## Au2Ag8InSn in Cm
PET-OMat-S (machine-learned potential) results
transverse speed of sound in a polycrystal: 1.345 km/s
elastic Debye temperature: 169.8 K

## chalcopyrite CdSnAs2 in I-42d
r2SCAN results
remark: doubtful: differences from other cells or methods may come from unequal k-meshes, smearings or other settings
mean linear thermal expansion coefficient at 300 K: 5.151 10⁻⁶/K
mean Grüneisen parameter at 300 K: 0.616
experimental value: linear thermal expansion coefficient 4.7 10⁻⁶/K (300 K)

## YTaAs in I4/mmm, +0.75% biaxial strain in the (001) plane
LDA results
calculated band gap: 0.00 eV

## ordered In0.2Al0.8Sb in Imm2, (001) biaxial strain, ε = +3%
r2SCAN results
longest distance from In to its first shell of neighbours: 2.857 Å
strain normal to the (001) plane: -2.965 %

## BaTeF6 in Fm-3m
PBEsol results
static permittivity: 7.2

## VWCuPt in Pmmm
HSE06 results
density of states within about 0.2 eV of the Fermi level: 0.669 states/eV per atom
mean Fermi velocity: 4.691 10⁵ m/s
shear modulus (Hill average): 82.77 GPa
Young's modulus (Hill average): 223.4 GPa
Poisson's ratio (Hill average): 0.349
longitudinal speed of sound in a polycrystal: 4.911 km/s

## Sr2AgGa in Fm-3m
r2SCAN results
phonon-limited resistivity at 300 K: 34.5 μΩ cm

## beta-TiBr3, at a pressure of 2 GPa
rVV10 results
remark: doubtful: the k-mesh, or the interpolation on it, may be too coarse
net moment: 0.04 μB/atom